isolated Rh adatom at an Al-alloyed A-type step edge on Rh(111) (Al in alternate edge sites)
functional: r2SCAN+rVV10
remark: this method missed its lab check on metal adatoms; the slab's magnetism may be an artefact; the added element's arrangement is assumed
adsorption energy at the step's foot, from the free atom (negative if bound): -5.528 eV